DFT results

| Crystal | System | Method | Remark | ⟨d⟩ of the stretching bonds [Å] | Cartesian spring constant between the bonded atoms along the internuclear axis [eV/Å²] | Relative weight of the specified vibration in the band [%] |
|---|---|---|---|---|---|---|
| (2×1)-reconstructed Si₀.₅Ge₀.₅(100) surface with each dimer atom capped by a single H | band of the Hf-N stretch of N bonded to two C and Hf (mixed with the rock of CH3 bonded to C; 2 modes per cell) at the reacting site after the step Si-H* + Hf(NEtMe)4 → Si-Hf(NEtMe)3* + HNEtMe, 1.2 nm² supercell | r2SCAN+rVV10 | one random arrangement of the alloy; the product may have lower forms | 2.006 | 20.2 | 31 |